Computed values

crystal; system; functional; remark; breaking Hf–C bond length [Å]; Mayer bond index of the breaking Hf···C bond; breaking Si–N bond length [Å]; Mayer bond index of the breaking Si···N bond; Hf···N separation in the nascent bond [Å]; Mayer's bond order for the nascent hafnium-nitrogen bond
transition state of the gas-phase reaction Hf(N(CH3)2)3Cp + Si(NH2)4 → Hf(N(CH3)2)3(NH2) + Si(NH2)3(cyclo[CHCHCHCHCH]); "singlet path; second reactant: a molecular model of an amino group; surface modeled: silicon nitride"; ωB97X-D3(BJ); another of the model's groups binds in the highest saddle, which may lie too low; 3.23; 0.15; 1.80; 0.93; 2.34; 0.51